Computed values

Formula, Symmetry, Functional, "DD-r²SCANH direct–fundamental gap difference Eg,dir − Eg [eV]"
Al2O6Te, #162, DD-r2SCANH with spin-orbit coupling, 0.00
K2PdTe2, #71, DD-r2SCANH with spin-orbit coupling, 1.00
Ge2HfO7Sr, #5, DD-r2SCANH with spin-orbit coupling, 0.00
3R-S2W, -, DD-r2SCANH with spin-orbit coupling, 0.58
CaCuNaSi, #31, DD-r2SCANH with spin-orbit coupling, 0.02
Mg2O4Si, #227, DD-r2SCANH, 0.02
BaS6Sc2Zr, #12, DD-r2SCANH with spin-orbit coupling, 0.66
In2MgS2Se2, #74, DD-r2SCANH with spin-orbit coupling, 0.00
CuN2P, #122, DD-r2SCANH with spin-orbit coupling, 0.29
gamma-Ca2O4Si, #62, DD-r2SCANH, 0.13
BeTe4Zn3, #121, DD-r2SCANH with spin-orbit coupling, 0.08
zinc-blende AlAs, #216, DD-r2SCANH with spin-orbit coupling, 0.87
Bi2K3SbSe6, #12, DD-r2SCANH with spin-orbit coupling, 0.08
HLuO, #216, DD-r2SCANH with spin-orbit coupling, 0.55
MgN2W, #160, DD-r2SCANH with spin-orbit coupling, 0.70
BrClCs2F4Te, #2, DD-r2SCANH with spin-orbit coupling, 0.05
Al5GaP6, #157, DD-r2SCANH with spin-orbit coupling, 0.42
As2Ba2O7, #15, DD-r2SCANH with spin-orbit coupling, 0.12
chalcopyrite GaLiTe2, #122, DD-r2SCANH with spin-orbit coupling, 0.13
H12Mg3Na4Zn, #2, DD-r2SCANH with spin-orbit coupling, 0.00
MgN2Ti, #166, DD-r2SCANH, 1.15
I6PbSn, #164, DD-r2SCANH with spin-orbit coupling, 0.00
Al2Ba2GeLi2Mg2N8Si, #5, DD-r2SCANH with spin-orbit coupling, 0.22
wolframite-type InO4Ta, -, DD-r2SCANH with spin-orbit coupling, 0.18